{"compound": "Bi2 Br2 Ca2 Se3 Te1", "space_group": "Cm", "method": "HSE06", "remark": "doubtful: it includes the strain energy of another functional's geometry", "mixing energy relative to CaBiSe2Br and CaBiTe2Br in the C2/m structure [meV/atom]": -1.157}